Compound	Symmetry	System	Method	Lowest Γ-point phonon frequency excluding acoustic modes (imaginary reported as negative) [cm⁻¹]
AlIn3P2As2	Pmm2, #25	-	DFT (r2SCAN)	55.91
CsCl-type LiAg	Pm-3m	+2% uniaxial strain along [110], other dimensions held	vdW-DF-C09	340.4
CaCd2As2	P-3m1	+1.5% biaxial strain in the (0001) plane	DFT-PBE	60.81
ReO3-type tungsten trioxide	-	uniaxial [110] strain of -1.5%	PET-OMAD-S (machine-learned potential)	-201.9
CdMgBr4	-	atomically thin sheet	PET-OMAD-S (machine-learned potential)	55.47
SiGe	P-6m2, #187	-1% biaxial strain parallel to (10-10)	PET-OMat-S (machine-learned potential)	72.19
Cu2AgNi	P-3m1, #164	-	DFT-PBEsol	62.89
CuGaSTe	R3m	-1% uniaxial strain along [0001]	DFT-PBEsol	44.63